Computed values

Formula & Space group & System & Method & Result \\
\hline
TiNiAl$_{2}$ & P3m1, no. 156 & neutral oxygen interstitial, 36-atom cell & r2SCAN-L & density of states within about 0.4 eV of the Fermi level 0.654 states/eV per atom \\
Ca$_{6}$Mg$_{2}$O & Fm$\bar{3}$m, no. 225 & phosphorus substituting for oxygen, 1 in 4 & DFT-PBEsol & density of states within about 0.4 eV of the Fermi level 0.849 states/eV per atom \\
Zr$_{2}$TiRh$_{3}$ & Immm, no. 71 & - & DFT-r2SCAN & lattice constant a 3.179 Å; lattice constant b 4.341 Å; lattice constant c 14.77 Å \\
ZrCuGe$_{2}$ & P4/nmm, no. 129 & arsenic substituting for germanium (4-fold site), 1 in 16 & DFT-PBEsol & substitution energy -0.54 eV \\